| crystal | space group | case | method | remark | result |
|---|---|---|---|---|---|
| Si(110)–SiO2 interface | - | Si atom (bonded to 3 O at 1.62 to 1.63 Å and 1 Si at 2.55 Å; 1.3 Å from the defect's centre; 5.3 Å into the amorphous SiO2 from the other interface) at an O vacancy (charge 0; 5.5 Å into the amorphous SiO2 from the interface) in a stack | PBEsol ΔSCF on HSE06 geometries | atoms' shifts narrowly missed their lab check; one small model of the interface; the frozen core made Si's shifts 12% too large in test molecules | core-level Si 2p binding-energy shift (relative to the same atom without the defect) -0.54 eV; initial-state part of the Si 2p shift (relative to the same atom without the defect) 0.04 eV; final-state (screening) part of the Si 2p shift (relative to the same atom without the defect) -0.58 eV |
| HfO2 on Si(001) | - | Si atom (bonded to 1 O at 1.66 Å, 1 N at 1.73 Å and 2 Si at 2.33 to 2.37 Å; bonded to the added N; 0.6 Å into the Si from the interface) at a Si dangling bond (backed by two Si and one O) with added NH2 (charge 0; 0.4 Å into the amorphous HfO2 from the interface) in a stack | HSE06 hybrid DFT | one small model of the interface | intrinsic-atomic-orbital (IAO) charge of Si (ground state) 0.98 e |
| InGaZnO4 (R3m) with [Sn_Zn] = 4.9×10²⁰ cm⁻³ (4% of all Zn sites) | - | non-SOC calculation, crystal with distinct Ga and Zn layers, ordered array of charge-neutral dopants, undoped lattice constants from r2SCAN | r2SCAN meta-GGA | not checked against measurements | spectral weight kept by the unfolded band (at the Fermi surface) 64 %; share of the band on Sn (at the Fermi surface) 7.3 %; share of the band on the replaced atom before doping (at the Fermi surface) 0.3 % |
| NH-decorated O vacancy near the interface of monoclinic HfO2(001) on an amorphous SiO2 layer | - | 2.0 angstroms inside the SiO2 (amorphous) from interface 1 | HISS | one site in one model; a metastable level in HSE06; the same calculation in HSE06 missed its lab check | transition level above valence band of monoclinic HfO2 (+3/+2) 2.55 eV; transition level above valence band of monoclinic HfO2 (+2/+1) 2.05 eV |
| amorphous InGaZnO4 slab, bare before 1.7 HBr per nm² were added | - | recoil ejection of Br from the surface, Br atom 0.52 Å below the topmost atom, with 1 Br-Ga bond to the surface, 4.917 eV recoil along the outward surface normal, 1.16 nm² cell, 0 K, single trajectory | r2SCAN molecular dynamics | a learned potential made the glass | force pulling the Br back (at 16.3 fs) 2.09 eV/Å; force pulling the Br back (at 32.8 fs) 1.99 eV/Å; force pulling the Br back (at 52.3 fs) 1.65 eV/Å; force pulling the Br back (at 76.3 fs) 1.28 eV/Å; force pulling the Br back (at 104.8 fs) 0.71 eV/Å; force pulling the Br back (at 139.3 fs) 0.37 eV/Å |
| otherwise hydrogen-covered, 2×1-reconstructed (001) surface of silicon | - | reaction GeCl3* + H* → GeCl2* + HCl(g) (elimination from an adsorbed fragment; the group's Cl leaves with the other site's H) at the two atoms of one dimer (Si-GeCl3 and Si-H), 2.36 nm² supercell | r2SCAN+rVV10 | not checked against measurements | reaction energy (to the separated products, at the best site found) 2.08 eV |
| amorphous In-Ga-Zn oxide (In:Ga:Zn = 5:1:6) | - | O atom (bonded to 2 In and 2 Zn; 3.85 Å from the defect) at interstitial H (charge -1; as H on metal; nearest metals Zn at 1.6 Å, In at 2.0 Å, In at 3.3 Å, In at 3.3 Å and Zn at 3.4 Å) | HSE06 on r2SCAN geometries | such values missed their lab check; a learned potential made the glass; usually not the lowest form at this charge | quadrupole coupling C_Q of ¹⁷O -2.67 MHz |
| β-Ga2O3 | C2/m | Li on Ga's site next to S on O's site, charge -1, spin 1/2, on the Ga site with 4 O at a mean 1.84 Å and the O site with 3 Ga at a mean 1.91 Å, about Cs symmetry, nucleus: Ga with 5 O at 1.94 to 2.13 Å and 1 S at 2.30 Å, 2.3 Å from the atom with the most spin, mean of 2 alike | DD-PBE0 on HSE06 geometries | this charge is never the stable one; the isotropic part lacks core polarization | isotropic ⁶⁹Ga hyperfine coupling a -71.1 MHz; axial ⁶⁹Ga hyperfine coupling b (A∥ = a + 2b) -1.29 MHz |
| sapphire (Al2O3) | - | Vac_O–Y_Al, charge +1, spin 1/2, about C1 symmetry, nucleus: Al with 5 O at 1.75 to 1.97 Å, 3.83 Å from the atom with the most spin | HSE06 hybrid DFT | the isotropic part lacks core polarization | principal ²⁷Al hyperfine value (smallest in size) 18.7 MHz; principal ²⁷Al hyperfine value (middle in size) 18.8 MHz; principal ²⁷Al hyperfine value (largest in size) 33.3 MHz |
| anatase TiO2 | - | Ti-site vanadium, charge +2, spin 1/2, about C1 symmetry, nucleus: O with 1 V at 1.91 Å and 2 Ti at 1.99 to 2.01 Å, 2.64 Å from the atom with the most spin | r2SCAN on HSE06 geometries | a lower, rearranged state exists | quadrupole coupling eQVzz/h of ¹⁷O -2.25 MHz; net spin on the atom (in its Voronoi cell) 0.050 electrons |
| amorphous In-Ga-Zn oxide (In:Ga:Zn = 1:2:1) | - | O atom (bonded to 2 In and 2 Zn; 3.93 Å from the defect) at interstitial H (charge -1; as a hydroxyl; nearest metals Ga at 2.3 Å, Ga at 2.3 Å, Zn at 2.8 Å, Zn at 3.0 Å and In at 3.0 Å) | r2SCAN meta-GGA | not checked against measurements; a learned potential made the glass; metals trap two of the electrons, and in HSE06 such forms are almost never as stable as charge +1; includes a lasting rearrangement of the glass; without the cell's charged background, about 0.2 eV higher per unit of positive charge; with the core hole its sign may differ | initial-state O 1s binding-energy shift (relative to its element's mean in the defect-free film) -0.36 eV; initial-state O 1s binding-energy shift (relative to the same atom without the defect) 0.09 eV |
| antipolar orthorhombic (Pbca) Hf0.5Zr0.5O2 with Sn on 6.25% of the cation sites | - | clamped to the polar phase's (001) plane at +2% biaxial strain, in its own lowest orientation, one quasi-random Hf15Zr15Sn2O64 cell | r2SCAN+rVV10 | - | volume per cation site 33.94 Å³; mean in-plane stress (positive if tensile) 7.9 GPa |
| Mo(acac)3(ads) on Mo(110) at a precoverage of 14.3 Zn nm⁻² | - | 1.75 nm² cell, acac: acetylacetonate | rev-vdW-DF2 | - | longest C-C bond length within the adsorbate 1.50 Å; longest Mo-O bond length within the adsorbate 2.05 Å; longest C-O bond length within the adsorbate 1.30 Å |
| amorphous indium-zinc oxide (2:1 In:Zn) | - | O atom (bonded to 2 In and 1 Zn; 2.59 Å from the defect) at interstitial H (charge +1; as a hydroxyl; nearest metals Zn at 2.4 Å, In at 2.8 Å, In at 2.8 Å, In at 2.9 Å and In at 3.2 Å) | r2SCAN meta-GGA | such values missed their lab check; a learned potential made the glass | quadrupole coupling C_Q of ¹⁷O 2.80 MHz; field-gradient asymmetry η 0.83 |
| bare Ni(111) | - | ordered monolayer of the carboxylic acid C13H23F3O2 (R-COOH → RCOO* + ½ H2, R = 12,12,12-trifluorododecyl), 3.21 molecules per nm², 1 per cell | BEEF-vdW on rev-vdW-DF2 geometries | not checked against measurements; uncertain by about 0.2 μB | change in the ferromagnetic slab's spin moment on coating 0.2 μB per molecule |
| amorphous indium-zinc oxide (1:3 In:Zn) | - | O atom (bonded to 4 Zn; 2.70 Å from the defect) at interstitial H (charge +1; as a hydroxyl; nearest metals Zn at 2.4 Å, Zn at 2.5 Å, Zn at 2.7 Å, In at 2.8 Å and Zn at 3.0 Å) | LAK on r2SCAN geometries | such values missed their lab check; a learned potential made the glass; the sign means little, as η is near 1 | quadrupole coupling C_Q of ¹⁷O 1.33 MHz |
| gas-phase reaction Rh(C2H4)2(acac) + Si2H6 → Rh(C2H4)2(SiH3)2(acac) | - | acac: acetylacetonate | ωB97M-V//ωB97X-D3(BJ) | this method missed its lab check on transition metals' reaction enthalpies | reaction enthalpy at 298 K -59.7 kJ/mol; Gibbs energy of reaction at 100 °C and 1 bar 7.2 kJ/mol; Gibbs energy of reaction at 200 °C and 1 bar 25.2 kJ/mol; Gibbs energy of reaction at 300 °C and 1 bar 43.1 kJ/mol; Gibbs energy of reaction at 400 °C and 1 bar 60.8 kJ/mol |
| α-cristobalite SiO2(101) with 4.9 single silanols per nm² | - | band of the Si-O stretch of O bonded to Mg and Si (one mode per cell) at the reacting site after the step Mg-O-H* + HfCl4 → Mg-O-HfCl3* + HCl (earlier: MgCp2 binds at O-H and loses Cp as CpH, then H2O replaces the grafted group's Cp with OH, releasing CpH), 1.6 nm² cell | DFT (PBEsol) | not checked against measurements; the product may have lower forms; rough, from few k-points | infrared intensity (per cell, summed over both in-plane directions) 250 km/mol |
| an extra La atom in amorphous SiO2 of low density | - | charge +1, mean over cells | r2SCAN meta-GGA | the glass is a bond-switching model | Bader charge of La (at the start of migration) 2.25 e; net spin moment (at the start of migration) 0.0 μB; distance from La to its nearest atom (at the start of migration) 2.11 Å; strain energy of the glass (at the start of migration) 8.33 eV |
| amorphous In-Zn oxide (In:Zn = 5:1) | - | O atom (bonded to 4 In; 3.69 Å from the defect) at two interstitial H from a split H2 (charge 0; as one H on metal and a hydroxyl; the metals nearest to either H are In at 1.8 Å, Zn at 2.3 Å, In at 2.6 Å, In at 2.8 Å and In at 3.2 Å) | LAK on r2SCAN geometries | such values missed their lab check; a learned potential made the glass | quadrupole coupling C_Q of ¹⁷O 2.44 MHz |
| parallel bilayer of GaSe-type AlSe on PtSe2 midway between AbC AbbA and AbC BccB stacking | - | stacking notation starts at the bottom, capitals mark anions, common in-plane lattice imposed on the layers | r2SCAN+rVV10 | not checked against measurements | energy relative to AbC AbbA stacking 13.22 meV per unit cell; interlayer spacing between the facing atomic planes 3.353 Å; electrostatic potential step (vacuum above minus below) 173.1 mV |
| Zn2SnO4 (P4122) with Sb at 3.1×10²¹ cm⁻³ on 25% of Sn sites | - | without spin-orbit coupling, periodic arrangement of neutral dopant atoms, undoped bulk r2SCAN cell dimensions | r2SCAN meta-GGA | not checked against measurements | Fermi level above the conduction band edge (undoped host with as many electrons in rigid bands) 1.912 eV; density of states at the Fermi level (undoped host with as many electrons in rigid bands) 3.6e+21 per eV per cm³ |
| reaction AlI* → Al* + I* on Al/Cu-terminated θ-CuAl2(101) | - | - | optB88-vdW//rev-vdW-DF2 | the same calculation in rev-vdW-DF2 missed its lab check | activation barrier from the adsorbed reactant 0.24 eV; energy of the transition state relative to the gas-phase reactant -1.67 eV |
| the reaction O2* → 2 O* on Ir(111) precovered with 1.9 hfac per nm² | - | 1.61 nm² cell, hfac: hexafluoroacetylacetonate | rev-vdW-DF2 | this method missed its lab check on clean surfaces' barriers; any barrier to entering the layer is left out | energy of the transition state relative to the gas-phase reactant -1.34 eV |
| interstitially incorporated Rh in amorphous SrTiO3 | - | q = 0, average of the lowest-energy sites of the cells | r2SCAN meta-GGA | this method missed its lab check; a learned potential made the glass | distance from Rh to its nearest atom 2.03 Å |
| shorted metal-ferroelectric-metal structure of Pca2_1 ZrO2(111) with Ru(0001) as top and bottom electrodes | - | 6 cation planes thick, hcp Ru strained to fit the film, abrupt single-domain model, polarization counted from cubic fluorite, with 1 O added for each outermost cation at its top interface, at the top electrode | RPBE on r2SCAN+rVV10 geometries | the same calculation in r2SCAN+rVV10 missed its lab check; includes any change in the interface's bonding | change in the electron barrier on polarization switching (pointing away from the electrode minus toward it) 0.27 eV |
| cubic Y2O3 | #206 | N_O defect, charge +2, C1 symmetry, atom: the defect's N, with 1 O and 3 Y as neighbours | r2SCAN meta-GGA | - | on-site force constant (stiffest axis, with all other atoms held) 30.6 eV/Å²; on-site force constant (middle axis, with all other atoms held) 8.87 eV/Å²; on-site force constant (softest axis, with all other atoms held) 2.93 eV/Å² |
| amorphous 2:1:2 indium-gallium-zinc oxide | - | In atom (bonded to 6 O; 2.77 Å from the defect) at interstitial H (charge +1; as a hydroxyl; nearest metals Zn at 2.4 Å, In at 2.7 Å, In at 2.7 Å, In at 2.8 Å and Zn at 2.9 Å) | LAK on r2SCAN geometries | such values missed their lab check, which had only other elements; a learned potential made the glass | quadrupole coupling C_Q of ¹¹⁵In -322 MHz |
| dissociation of adsorbed MoF5 into MoF4* and F* on Si-terminated MoSi2(112) (tetragonal phase) bearing 3.2 N(CH3)2 per nm² | - | surface cell area 1.24 nm² | r2SCAN+rVV10//rev-vdW-DF2 | the same calculation in rev-vdW-DF2 missed its lab check on clean surfaces' barriers; an adsorbed state may be short-lived; it may split as it lands; no saddle, as the path falls straight to the products; further bonds break past the saddle | energy of the proposed path's top above the adsorbed reactant 0.57 eV |
| gaseous NbHEt4 | - | name: tetraethylhydridoniobium | binary-encounter-Bethe (BEB) theory on G0W0 levels//ωB97X-D3(BJ) | not checked against measurements | total electron-impact ionization cross section at 70 eV 32.6 Å²; total electron-impact ionization cross section at 100 eV 31.2 Å²; total electron-impact ionization cross section at 200 eV 24.1 Å²; total electron-impact ionization cross section at 500 eV 13.9 Å²; total electron-impact ionization cross section at 1000 eV 8.36 Å² |
| silicon-rich amorphous SiN:H network in which H makes up 13% of the atoms (Si52N56H16 cell) | - | reaction Si-Si + NH3 → Si-NH2 + H-Si of one molecule with one Si-Si bond, one bond, 2.43 Å, low-TS site, attacked Si: 3 N, 1 Si, leaving Si: 1 H, 2 N, 1 Si, at 106°, 110° and 117° to the bond | rev-vdW-DF2 on r2SCAN+rVV10 geometries | barely checked against measurements; the glass is a bond-switching model; other bonds change too; probably about 0.2 eV too low, to judge by coupled cluster on molecules; the highest of 2 saddles; leaves out any barrier to the bond's final parting; a higher saddle may lie on the way | transition-state energy (relative to the free gas and the empty glass) 1.17 eV; activation barrier (from the molecule's lowest state beside the bond) 1.52 eV |
| amorphous 1:1:4 indium-gallium-zinc oxide | - | O atom (bonded to 1 In and 2 Ga; to 1 In, 1 Ga and 1 Zn without the defect; 3.71 Å from the defect) at interstitial H (charge -1; as a hydroxyl; nearest metals Ga at 2.4 Å, Ga at 2.6 Å, Ga at 2.6 Å, Zn at 2.7 Å and Zn at 2.8 Å) | HSE06 on r2SCAN geometries | such values missed their lab check; a learned potential made the glass; it may ionize in a larger cell; metals trap two of the electrons, and in HSE06 such forms are almost never as stable as charge +1; includes a lasting rearrangement of the glass | quadrupole coupling C_Q of ¹⁷O -3.86 MHz |